Calculated properties

## Mo4ReS8Se2 (space group Cm), atomically thin sheet, 1L
r2SCAN+D3(BJ) results
remark: doubtful: the average over energy may be far from the value at the Fermi level itself, and can even change the other way
density of states within about 0.2 eV of the Fermi level: 0.501 states/eV per atom

## Ni7GaAs2 (space group I4/mmm), (100) slab, slab thickness = 7.2 Å
r2SCAN+rVV10 results
remark: doubtful: the cells may differ in a second way, such as a distortion that only some of them made, so their differences needn't come from the stated change
density of states within about 0.2 eV of the Fermi level: 0.856 states/eV per atom

## Ba2Ag3Se2S2 (space group I4/mmm), (100) slab, slab thickness = 4.8 Å
BEEF-vdW results
density of states within about 0.2 eV of the Fermi level: 0.495 states/eV per atom

## WMo (space group Fd-3m), (111) surface, 7.3 Å film
LDA results
density of states within about 0.2 eV of the Fermi level: 0.808 states/eV per atom

## CaMgAuIn, (110)-oriented film, thickness ≈ 12 Å, indices referred to the ordered cell, Cd substituted for the outermost In
r²SCAN results
remark: doubtful
density of states within about 0.2 eV of the Fermi level: 0.557 states/eV per atom

## ScCoGe (space group P-62m), (10-10) slab, slab thickness = 22.0 Å
LDA results
density of states within about 0.2 eV of the Fermi level: 0.726 states/eV per atom

## Hf3Pd2NiGaAl2, (010) film, about 12 Å thick ({10-10} on the underlying hexagonal axes), with Au for the outermost Pd
vdW-DF-cx results
density of states within about 0.2 eV of the Fermi level: 0.585 states/eV per atom

## V2MnPd6 (space group C2/m), (001) slab, slab thickness = 7.7 Å
r²SCAN results
density of states within about 0.2 eV of the Fermi level: 0.630 states/eV per atom
spin polarisation near the Fermi level: 41.39 %
largest spin moment on one atom: 4.138 μB